First-principles data

Compound; Case; Theory; Remark; C_Q (e²qQ/h) of ¹⁷O [MHz]; η (EFG)
amorphous Ga-Zn oxide (Ga:Zn = 1:1); "O atom (bonded to 3 Ga; 3.60 Å from the defect) at interstitial H (charge -1; as H on metal; nearest metals Zn at 1.6 Å, Zn at 2.0 Å, Zn at 3.2 Å, Ga at 3.2 Å and Zn at 3.5 Å)"; r²SCAN; "such values missed their lab check; a learned potential made the glass; usually not the lowest form at this charge"; 6.25; 0.05
amorphous In-Zn-O with In:Zn = 1:2; O atom (bonded to 3 In and 1 Zn at 2.03 to 2.24 Å), defect-free, quenched sample 3; r²SCAN; "such values missed their lab check; a learned potential made the glass"; -2.61; 0.58
amorphous In-Ga-Zn-O (In:Ga:Zn = 1:4:1); "O atom (bonded to 1 In, 1 Ga and 1 Zn; 3.64 Å from the defect) at interstitial H (charge +1; as a hydroxyl; nearest metals Ga at 2.4 Å, Ga at 2.4 Å, Zn at 2.4 Å, Ga at 2.8 Å and Zn at 3.1 Å)"; r²SCAN; "such values missed their lab check; a learned potential made the glass; the sign means little, as η is near 1"; 5.46; 0.90
amorphous In-Zn oxide (In:Zn = 2:1); O atom (bonded to 4 In at 2.12 to 2.22 Å), defect-free, quenched sample 7; r²SCAN; "such values missed their lab check; a learned potential made the glass"; 3.22; 0.74